At the PBEsol level, Sn₃In₃Cu₄Sb₂ (space group Cm) shows a calculated Eg of 0.00 eV.
According to PBEsol, Pt on the Rh site (site 4 of 4) in Rh₉Nb₂Sc (space group P4/mmm) (doped with 2.78% platinum) has a mean density of states in a window of roughly ±0.4 eV centred on EF of 0.786 states/eV per atom.
According to r²SCAN+D3(BJ), a sheet of Mo₂SSe₂Te (space group Cm) (thickness of 3 layers) has a directionally averaged hole effective mass (harmonic mean) of 1.039 mₑ.
At the LDA level, a sheet of SnPdSe₃ (space group P2₁/m) (1L nanosheet) shows an E_vac − EF of 5.30 eV.
According to mTASK, a neutral Be vacancy defect in CdBeSe₂ (space group I4̄2d) (calculated in a cell of 32 atoms) (remark: doubtful) has a net spin magnetic moment per cell of 1.947 μ_B.
According to SevenNet-0 (machine-learned potential), Cu₄Zr₃Sc (space group P4/mmm) has a formation energy from the elements of -0.15 eV atom⁻¹.
At the HISS level, Ag₅Au₃(100) surface (space group I4̄m2) (slab thickness = 8.1 Å) shows an E_vac − EF of 4.20 eV.
According to HSE06, Ta2VMo3 (space group R-3m) has a calculated Eg of 0.00 eV.